Within transition-state theory on r2SCAN+rVV10 (no better than guessing on published processes), the initial uptake of (cyclopentadienyl)trimethoxohafnium after the inhibitor acetic acid (100 Pa; a full layer wherever it stays) on bare W(110) vs. amorphous Si3N4 (4.3 nm⁻² NH2, 4.3 nm⁻² NH) (precursor partial pressure 10 Pa) (remark: this method missed its lab check on sticking probabilities; first steps on ideal surfaces, not a film's selectivity; one patch of a glass that a learned potential made; the slab has a lower form; this approach missed its lab check on selectivity; uptake on Si3N4 may be too low; uptake on W(110) is rough) is found to have a log10 of the uptake rate on W(110) over that on Si3N4 (150 °C) of -18.6, a log10 of the uptake rate on W(110) over that on Si3N4 (250 °C) of -15.1 and a log10 of the uptake rate on W(110) over that on Si3N4 (350 °C) of -12.7.